Simulation summary

1. gas-phase dissociation PhOMe → C7H7O (SMILES [CH2]Oc1ccccc1) + H, parent molecule: anisole: PBE0-D3(BJ)//ωB97X-D3(BJ) (remark: not checked against measurements) bond dissociation energy D_0 3.98 eV
2. amorphous In-Ga-Zn oxide (In:Ga:Zn = 5:1:6), O atom (neighbours Zn at 2.00 Å (which has 3 O), In at 2.09 Å (5 O), Zn at 2.17 Å (5 O), Zn at 2.19 Å (4 O); 2.9 Å from the defect) at an O vacancy (charge 0; the missing O was bonded to 2 In and 2 Zn; nearest metals In at 1.6 Å, Zn at 1.8 Å, Zn at 2.1 Å, In at 2.3 Å and Ga at 3.7 Å): r2SCAN ΔSCF (remark: not checked against measurements; a learned potential made the glass) O 1s BE shift vs. mean O BE of the defect-free film -0.31 eV
3. gaseous C2H5I⁺, doublet, cation of: iodoethane: ωB97X-D3(BJ) C-H bond length (min.) 1.090 angstrom, maximum C–H bond length 1.095 angstrom, internuclear separation R(C–C) 1.507 angstrom, C-I bond distance 2.156 angstrom
4. amorphous phase of In-Ga-Zn-O with 3:2:1 cation stoichiometry, O atom (bonded to 2 In and 1 Ga; 3.00 Å from the defect) at an O vacancy holding one H (charge -1; as H on metal; the missing O was bonded to 2 In, 1 Ga and 1 Zn; nearest metals Ga at 2.1 Å, In at 2.1 Å, Zn at 2.4 Å, In at 2.5 Å and In at 3.6 Å): HSE06 on r2SCAN geometries (remark: such values missed their lab check; a learned potential made the glass; metals trap two of the electrons, and in HSE06 such forms are almost never as stable as charge +1; includes a lasting rearrangement of the glass) C_Q(¹⁷O) 5.26 MHz
5. one Sc atom on substrate-free monolayer 1H-MoSe2 with a Mo-centred vacancy complex that includes all six Se neighbours, three from each face: r2SCAN+rVV10 (remark: this method missed its lab check; includes a lasting relaxation of the sheet; the empty opening is metastable) adsorption energy at the most stable site, relative to the isolated atom (positive = bound) 7.07 eV, relative energy of the deepest site (zero: Sc atom in its bulk) -2.87 eV, energy change from an adatom on the pristine sheet to the most stable site -5.07 eV
6. monoclinic HfO2 (space group P21/c), C on O's site next to Ti on Hf's site, charge +4, at a 3-fold site of O, C1 symmetry: HSE06 at r2SCAN's lattice average C–O bond length over 2 bonds to the defect C 1.304 angstrom
7. 4H-silicon carbide (space group P6_3mc, #186), complex formed by F incorporated on the C sublattice and a Si vacancy defect, on the hexagonal site of C and the quasi-cubic site of Si, net spin 0 μB at charge -1 and 1 μB at charge -2, in a metastable form at charge -2: HSE06 (remark: such energies were too low in their lab check) vertical excitation energy from the defect level to the CBM, initial charge state -2 1.07 eV, classical (Franck-Condon) emission energy for radiative hole capture at charge -2 2.07 eV
8. ordered Hf0.5Zr0.5O2 (space group Pc, #7), complex formed by Al incorporated on the Hf sublattice and an O vacancy defect, polar orthorhombic phase, Hf and Zr in alternate (001) planes, charge 0, spin 1/2, on the O site with 2 Hf and 2 Zr at a mean 2.19 Å, about C1 symmetry, nucleus: O with 2 Hf at 2.14 to 2.21 Å and 2 Zr at 2.14 to 2.26 Å, 2.21 Å from the atom with the most spin: DD-PBE0 on HSE06 geometries isotropic hyperfine interaction with the oxygen-17 nucleus -11.1 MHz, electron–nuclear dipolar coupling constant T for ¹⁷O (A∥ = A_iso + 2T) -3.53 MHz, e²qQ/h for ¹⁷O -1.42 MHz, atomic spin population (Voronoi partitioning) 0.057 electrons
9. the reaction CHCHCH* → C2H2* + CH* on Si-terminated CoSi2(111): r2SCAN+rVV10//rev-vdW-DF2 (remark: not checked against measurements) reaction energy for separately adsorbed reactants and products 0.56 eV
10. amorphous In-Ga-Zn oxide (In:Ga:Zn = 10:1:1), In atom (bonded to 6 O; 3.90 Å from the defect) at an O vacancy holding one H (charge +1; as H on metal; the missing O was bonded to 4 In; nearest metals In at 2.1 Å, In at 2.2 Å, In at 2.3 Å, In at 2.6 Å and In at 3.5 Å): LAK on r2SCAN geometries (remark: such values missed their lab check, which had only other elements; a learned potential made the glass) ¹¹⁵In quadrupolar coupling constant C_Q 201 MHz
11. W3NiB3 (space group Cmcm, #63), r2SCAN structure, axes a < b < c: r2SCAN + SOC areal ballistic conductance for transport normal to the (001) plane 0.420 ×10¹⁵ S/m², areal ballistic conductance for transport normal to the (100) plane 0.458 ×10¹⁵ S/m², areal ballistic conductance for transport normal to the (010) plane 0.494 ×10¹⁵ S/m², areal ballistic conductance for transport normal to the (110) plane 0.465 ×10¹⁵ S/m², areal ballistic conductance for transport normal to the (101) plane 0.454 ×10¹⁵ S/m², areal ballistic conductance for transport normal to the (011) plane 0.488 ×10¹⁵ S/m²
12. MoF2 + Cl⁻ channel of DEA to gaseous MoF2Cl: PBE0-D3(BJ)//ωB97X-D3(BJ) (remark: not checked against measurements) thermochemical threshold at 0 K 0.63 eV
13. loss of one H atom from adsorbed CH2NCH2 to the surface, forming CH2NCH* and H*, on Si-terminated WSi2(112) in the tetragonal phase: harmonic transition-state theory on r2SCAN+rVV10//rev-vdW-DF2 (remark: the same calculation in rev-vdW-DF2 missed its lab check on barriers) log10(k_1/s⁻¹), forward step, T = 200 °C 1.8, log10(k_1/s⁻¹), forward step, T = 300 °C 3.8, log10(k_1/s⁻¹), forward step, T = 400 °C 5.2, log10 of the reverse reaction rate per site in s⁻¹ at unit coverages and 300 °C 5.0
14. amorphous SiO2 with a methylated surface, used as a model of SiOCH, having 2.8 Si-CH3 and 1.4 OH per square nanometer, chlorotrimethylsilane adsorbed, 1.45 nm² cell, gas at 10 Pa: transition-state theory on ωB97M-V//r2SCAN+rVV10 (remark: not checked against measurements; one patch of a glass that a learned potential made; the slab may have a lower form) common logarithm of the fraction of sites occupied by the intact molecule at equilibrium at 250 °C, disregarding reactions -6.8
15. a single In adatom on Mo(110), unreacted with the surface: r2SCAN+rVV10 (remark: this method missed its lab check) adatom binding energy E_b, free-atom reference (positive = bound) 3.34 eV
16. Ni2ScAl (space group Fm-3m, #225), (110) top surface, current in that plane and perpendicular to [1-10], single crystal with fully diffuse surfaces: r2SCAN + a Boltzmann size-effect model (remark: not checked against measurements; its bulk resistivity comes from a calculation that missed its lab check) electrical resistivity at T = 295 K for a square cross-section interconnect line with 5 nm width 20.8 μΩ-cm, electrical resistivity at T = 295 K for a square cross-section interconnect line with 10 nm width 17.2 μΩ-cm, electrical resistivity at T = 295 K for a square cross-section interconnect line with 20 nm width 15.4 μΩ-cm